First-principles data

[r2SCAN+rVV10] monoclinic BaCuCl₃ (space group #14): magnetization M = 0.00 Bohr magnetons per atom
[HSEsol] orthorhombic SrCa₂CdO₄ (space group #65): magnetization M = 0.00 Bohr magnetons per atom
[DFT-r2SCAN] tetragonal Sr₂Sc₂Sn₂O (space group #139): magnetization M = 0.00 Bohr magnetons per atom
[DFT-r2SCAN] B20 RuGe (space group P213): magnetization M = 0.00 Bohr magnetons per atom